Simulation summary

formula & symmetry & case & functional & remark & result \\
\hline
H-covered 4H-SiC(0001) with bilayer steps, apart from the reacting sites & - & reaction PH3(g) → PH2* + H* (dissociative adsorption) at two neighbouring atoms of a step's edge (bare C and bare C), slab model with a 2.62 nm² lateral cell & transition-state theory on ωB97M-V//r2SCAN+rVV10 & r2SCAN+rVV10 missed its lab check on barriers; a spin crossing wasn't calculated & base-10 logarithm of the rate constant (s⁻¹) at 1100 °C, with the adsorbed state as the initial state 12.3; base-10 logarithm of the rate constant (s⁻¹) at 1350 °C, with the adsorbed state as the initial state 12.4; base-10 logarithm of the rate constant (s⁻¹) at 1600 °C, with the adsorbed state as the initial state 12.5 \\
wurtzite ZnO & - & magnesium-vacancy pair (MgZn–VZn), charge +1, spin 3/2, about Cs symmetry, nucleus: Zn with 4 O at 1.94 to 2.01 Å, 3.97 Å from the atom with the most spin, mean of 2 alike & PBEsol on HSE06 geometries & the isotropic part lacks core polarization & a_iso(⁶⁷Zn) -5.19 MHz; axial hyperfine parameter b(⁶⁷Zn) (where A∥ = a + 2b) -0.55 MHz \\
decomposition of adsorbed Hf(NH2)(HI)I2 to adsorbed Hf(NH2)I2 and adsorbed HI on Hf/N-terminated HfN(100) & - & - & RPBE//rev-vdW-DF2 & the program warned about an electronic state; freeing the products takes more than this barrier; a reactant or product has no intact minimum & Ea from the adsorbed reactant 0.23 eV \\
Si-Si bond cleavage in SiH2(SiH3)-SiH3 (a cluster model of silicon) by OH⁻ in aqueous solution & - & 3 extra explicit H2O, [etchant] = 1 M, associative pathway & PBE0-D3(BJ)/SMD//B3LYP-D4 & this method missed its lab check; in ωB97M-V/SMD it lies below a neighboring minimum, so is no barrier from that side & free energy of the H-transfer transition state TS3 relative to the isolated reactants at 25 °C 40.2 kJ/mol \\
bare C54-TiSi2(001) & - & C atom (bonded to O and W; C-O 1.14 Å, C-W 2.08 Å) of intact adsorbed W(CO)6, coverage 0.64 per nm² & r2SCAN ΔSCF on r2SCAN+rVV10 geometries & its lab check passed, but had no case like this; the thin slab distorts; the surface is metastable, as it has a lower form; at best metastable, as a reacted form is lower & EB(C 1s) (EF = 0, calibrated to one experimental line) 286.33 eV \\
α-cristobalite SiO2 (101) with silanol number αOH = 4.9 nm⁻² (single silanols) & - & C atom (in C13H17Hf; bonded to 3 C and Hf; one of 2 alike) of the adsorbed product of the step O-H* + Hf(MeCp)2Me(OMe) → O-Hf(MeCp)2Me* + MeOH, coverage = 0.61/nm2 & r2SCAN+rVV10 & the product may have lower forms & shortest C-C bond distance 1.42 Å; length of the longest carbon–carbon bond 1.49 Å; C–Hf bond length 2.54 Å; height above the topmost non-hydrogen atom of the adsorbate-free surface 2.0 Å \\
wurtzite GaN with Ca on 33.3% of the cation sites and Nb on 16.7% of the cation sites & - & stress-free, one quasi-random Ga24Ca16Nb8N48 cell & DFT-HSE06 & the same calculation in r2SCAN+rVV10 missed its lab check & ion-clamped dielectric constant perpendicular to c 5.48; ε∞ (E ∥ c) 5.41 \\
LuNi2Al3 & P6/mmm & r2SCAN structure & PBEsol + Boltzmann transport with a constant relaxation time & the same calculation in r2SCAN missed its lab check on Hall coefficients for a constant mean free path; the mean Hall coefficient's sign depends on the scattering that is assumed & ordinary low-field Hall coefficient RH for B ∥ a at 295 K (negative for electrons) 3.15 ×10⁻¹⁰ m³/C; low-field ordinary Hall coeff. (295 K, B ∥ c, n-type negative) -1.55 ×10⁻¹⁰ m³/C; direction-averaged initial slope dρ_H/dB of the ordinary Hall resistivity at 295 K (negative if electron-like) 1.59 ×10⁻¹⁰ m³/C \\
transformation of H2O plus SiH(OH)(SiH3)2 into Si(OH)2(SiH3)2 plus H2 under aqueous conditions & - & 1 M undissociated species in pure water, implicit solvent only & r2SCAN-D4/SMD//B3LYP-D4 & checked against only a few measurements & ΔG of reaction (25 °C) -76.7 kJ/mol \\
isolated neutral Ru–Rh diatomic system & - & for the lowest-energy unrestricted determinant found & scalar-relativistic r2SCAN & - & twice the total spin projection (2S_z) at 0.3 Å 1; twice the total spin projection (2S_z) at 0.35 Å 3; twice the total spin projection (2S_z) at 0.4 Å 1; twice the total spin projection (2S_z) at 0.45 Å 3; twice the total spin projection (2S_z) at 0.5 Å 5; twice the total spin projection (2S_z) at 0.6 Å 5 \\
gaseous bis(cyclopentadienyl)iron (FeCp2) & - & Fe atom (bonded to 10 C), free gas-phase molecule & RPBE ΔSCF on r2SCAN+rVV10 geometries & less sure for a transition metal in a compound & Fe 2p3/2 chemical shift referenced to the iron atom bonded to 5 C in the free Fe(CO)5 molecule -2.78 eV \\
amorphous SiO_x (x = 1.75) in a supercell of composition Si40O70 & - & reaction Si-O + H2O → Si-OH + H-O of one molecule with one Si-O bond, site selected as typical, Si–O distance 1.62 Å, first shell of 4 O for the attacked Si and 2 Si for the leaving O, Si–O–Si = 125° & r2SCAN on r2SCAN+rVV10 geometries & the same calculation in r2SCAN+rVV10 missed its lab check on reaction energies; the glass is a bond-switching model & reaction energy ΔE referenced to the isolated molecule and the bare glass, negative if favorable 0.77 eV \\
a-InGaZnO (In:Ga:Zn = 10:1:1) & - & O atom (neighbours In at 2.04 Å (which has 5 O), In at 2.22 Å (5 O), In at 2.24 Å (6 O); 2.84 Å from the defect) at an O vacancy holding one H (charge -1; as H on metal; the missing O was bonded to 4 In; nearest metals In at 2.2 Å, In at 2.4 Å, In at 2.5 Å, In at 2.6 Å and In at 2.6 Å) & HSE06 ΔSCF on r2SCAN geometries & not checked against measurements; a learned potential made the glass; it may ionize in a larger cell; metals trap two of the electrons, and in HSE06 such forms are almost never as stable as charge +1; without the cell's charged background, about 0.2 eV higher per unit of positive charge & EB(O 1s) − ⟨EB(O 1s, defect-free film)⟩ -0.23 eV \\
a-InGaZnO (In:Ga:Zn = 3:1:2) & - & Zn atom (bonded to 4 O; 3.86 Å from the defect) at an O vacancy (charge +2; the missing O was bonded to 1 In, 1 Ga and 2 Zn; nearest metals Ga at 1.9 Å, In at 2.4 Å, Zn at 2.4 Å, Zn at 2.9 Å and Zn at 3.0 Å) & DFT-r2SCAN & not checked against measurements; a learned potential made the glass; includes a lasting rearrangement of the glass; without the cell's charged background, about 0.2 eV higher per unit of positive charge; with the core hole its sign may differ & initial-state ΔBE(Zn 1s) vs. the Zn mean in the defect-free film 0.45 eV; initial-state chemical shift of the Zn 1s XPS binding energy from the same atom's defect-free value 0.15 eV \\
In_4 on H-terminated Si(100)-(2×1), one H per dimer atom & - & most stable horizontal arrangement & r2SCAN+rVV10 & the flat form isn't level & shortest In-In distance in the cluster 2.96 Å; shortest distance to a surface H atom 2.16 Å; net Bader charge of the cluster 0.99 e; net spin magnetization of the cluster by Hirshfeld partitioning 0.0 μB; adhesion energy relative to the free cluster frozen in its supported geometry (positive = bound) 2.02 eV \\
C & Fd-3m & Ca on C's site, charge -1, 1 unpaired electron, no free-carrier scattering, 1e20 defects/cm³ & r2SCAN + T-matrix and Boltzmann transport & this method missed its lab check on dopants that give free carriers; leaves out scattering by the defect's spin or reorientation & mean phonon-defect scattering rate τ⁻¹ at a frequency of 4 THz 240 ns⁻¹; mean phonon-defect scattering rate τ⁻¹ at a frequency of 6 THz 290 ns⁻¹; mean phonon-defect scattering rate τ⁻¹ at a frequency of 8 THz 240 ns⁻¹; mean phonon-defect scattering rate τ⁻¹ at a frequency of 12 THz 75 ns⁻¹; mean phonon-defect scattering rate τ⁻¹ at a frequency of 16 THz 150 ns⁻¹; mean phonon-defect scattering rate τ⁻¹ at a frequency of 24 THz 130 ns⁻¹ \\
reaction of IrH(PF3)4(g) with 1/8 (CH3)3CNH2(g) to give Ir(s), 4 PF3(g), 1/2 CH4(g) and 1/8 NH3(g) & - & - & CCSD(T) with measured sublimation enthalpies & - & enthalpy change of the reaction at 298 K 2.29 eV \\
gas-phase dissociation SiEt(NMe2)2 → SiEt(NMe2) + NMe2 & - & - & r2SCAN-D4//ωB97X-D3(BJ) & not checked against measurements & bond dissociation energy (BDE) at 0 K 2.28 eV \\
Cl-covered Si(001)-2×1 & - & neutral As atom on Si's site, 2.36 nm² cell & r2SCAN+rVV10 & this method missed its lab check & E_seg(9→1), top layer, negative = favourable 0.81 eV; segregation energy from layer 9 to layer 2, negative if favorable -0.08 eV; E_seg, 9th → 3rd layer, between dimer rows (negative if favorable) 0.10 eV; E_seg, 9th → 3rd layer, under a dimer row (negative if favorable) -0.07 eV; energy change on moving the atom from the ninth to the fourth layer, between dimer rows 0.04 eV; ΔE_seg (L9 → L4, sub-dimer-row site), <0 favourable -0.04 eV \\
amorphous In-Ga-Zn oxide (In:Ga:Zn = 1:3:2) & - & O atom (bonded to 3 Ga and 1 Zn at 1.88 to 2.13 Å), defect-free, quenched sample 4 & DFT-r2SCAN & such values missed their lab check; a learned potential made the glass & ¹⁷O C_Q 3.56 MHz; electric field gradient asymmetry parameter 0.36 \\
indium gallium oxide (amorphous, 1 In per 5 Ga) & - & Ga atom (bonded to 5 O; 2.35 Å from the defect) at interstitial H (charge +1; as a hydroxyl; nearest metals Ga at 2.4 Å, Ga at 2.5 Å, In at 2.7 Å, Ga at 2.8 Å and Ga at 3.0 Å) & DFT-r2SCAN & such values missed their lab check; a learned potential made the glass & quadrupole interaction constant C_Q of the ⁷¹Ga nucleus 7.5 MHz; electric field gradient asymmetry parameter 0.64 \\
the gas-phase ligand exchange MoO2I2 + Al(CH3)3 → MoO2(CH3)I + Al(CH3)2I & - & - & ωB97M-V//ωB97X-D3(BJ) & not checked against measurements & ΔH of reaction at 298 K -40.3 kJ/mol; Gibbs free energy of reaction at 100 °C and 1 bar -45.5 kJ/mol; Gibbs free energy of reaction at 200 °C and 1 bar -47.4 kJ/mol; Gibbs free energy of reaction at 300 °C and 1 bar -49.3 kJ/mol; Gibbs free energy of reaction at 400 °C and 1 bar -51.4 kJ/mol \\
H at the Σ11 (113)[1-10] symmetric tilt grain boundary in fcc Rh & - & one solute atom per 0.84 nm² & DFT-PBEsol & only its sign in r2SCAN was checked against measurements & free-surface minus interface segregation energy per solute atom (Rice-Wang, negative = embrittling), with the solute at its as-cleaved surface site -0.63 eV \\
rhombohedral ZnInGaO4 & R3m & manganese-on-gallium substitution (MnGa) & r2SCAN with HSE06 band edges & such peaks were too low in GaN; this method missed its lab check on levels & PL peak position for radiative electron capture by the +1 charge state 1.01 eV \\
Be-Sn co-doped wurtzite AlN with 8.33% Be and 8.33% Sn on the cation sites & - & 0 GPa, Al40Be4Sn4N48 quasirandom supercell, single configuration & DFT (LDA) & the same calculation in r2SCAN+rVV10 missed its lab check & ion-clamped dielectric constant perpendicular to c 4.76; ε∞ (E ∥ c) 5.07 \\
a-InGaZnO (In:Ga:Zn = 1:4:1) & - & O atom (of a hydroxyl; neighbours Ga at 1.85 Å (which has 4 O), In at 2.22 Å (6 O); H at 0.969 Å; 0.97 Å from the defect) at interstitial H (charge +1; as a hydroxyl; nearest metals Ga at 2.5 Å, In at 2.7 Å, Ga at 2.8 Å, In at 3.1 Å and Ga at 3.2 Å) & DFT-r2SCAN & such values missed their lab check; a learned potential made the glass; the sign means little, as η is near 1 & ¹⁷O C_Q 7.14 MHz; electric field gradient asymmetry parameter 0.89 \\
tetragonal Sc2Au2Sn & P4/mbm & r2SCAN-relaxed structure & PBEsol + Boltzmann transport with a constant mean free path & the same calculation in r2SCAN missed its lab check; so anisotropic that a polycrystal's value can lie far from the mean & ordinary low-field Hall coefficient RH for B ∥ a at 295 K (negative for electrons) -1.24 ×10⁻¹⁰ m³/C; low-field ordinary Hall coeff. (295 K, B ∥ c, n-type negative) 5.72 ×10⁻¹⁰ m³/C; direction-averaged initial slope dρ_H/dB of the ordinary Hall resistivity at 295 K (negative if electron-like) 1.08 ×10⁻¹⁰ m³/C \\
F at O's lattice site in an m-HfO2(010) stack between Pt(111) electrodes & - & distance to the outermost electrode plane 2.4 Å, interface 1, neighbours: 2 Hf, 1 Pt, sheet density 9.4×10¹³ cm⁻² & DFT-PBEsol & one site in one model & Bader electrons gained by the electrode from the defect 0.33; qB(F), the net Bader charge -0.78 e \\
a-Si:H (10% H, H12Si108 cell) & - & one Ar atom, most favorable site in one cell, center to nearest glass atom 2.83 Å before insertion, shortest contact after insertion 2.98 Å for Ar–Si & PBE0-D3(BJ) on r2SCAN+rVV10 geometries & not checked against measurements; a learned potential made the glass & solution energy (relative to the free gas, negative if bound) 0.48 eV \\
e + RhH(PF3) → H + Rh(PF3)+ + 2e (dissociative ionization, gas phase) & - & - & r2SCAN-D4//ωB97X-D3(BJ) & not checked against measurements & Eth (thermochemical, 0 K) 10.65 eV \\
orthorhombic HfZrO4 & Cmmm & silicon-on-hafnium substitution (SiHf) & DD-RSH-CAM & the carriers may be the host's own; a charge may not be stable & ε(0/−2) − Ev 5.62 eV; Ec − ε(0/−2) 0.83 eV \\
gas-phase dissociation TeH(NEtMe)⁺ → Te(NEtMe)⁺ + H & - & - & ωB97M-V//ωB97X-D3(BJ) & not checked against measurements; a ground state's spin is unsure; spin-contaminated; the ion is at best metastable & D(0 K) 2.51 eV \\